HSE06 on r²SCAN geometries run on InGaZnO4 (amorphous, quench rate = 270 K/ps), O atom (bonded to 1 Ga and 3 Zn; 2.86 Å from the defect) at an O vacancy holding two H (charge 0; as two H on metals; the missing O was bonded to 3 Zn; nearest metals Zn at 1.6 Å, Zn at 2.1 Å, Zn at 2.3 Å, Zn at 3.1 Å and In at 3.7 Å) (remark: such values missed their lab check; a learned potential made the glass) finished: nuclear quadrupole coupling constant C_Q of ¹⁷O = -3.25 MHz